DFT results

Compound & Case & Functional & Remark & Minimum Pd–Pd distance within the cluster [Å] & min. distance to a surface hydrogen atom [Å] & net Bader charge of the cluster [e] & Cluster net spin magnetic moment from Hirshfeld analysis [μ_B] & Cluster adhesion energy referenced to the unrelaxed gas-phase cluster in its supported shape (positive means bound) [eV] \\
\hline
a 3-atom Pd cluster on α-cristobalite SiO2(101) with 2.4 OSiMe3 and 2.4 OH per nm² & lowest heaped or upright form & r²SCAN+rVV10 & may include a change of the surface itself; an atom lies within the surface & 2.46 & 1.80 & 0.01 & 0.0 & 2.02 \\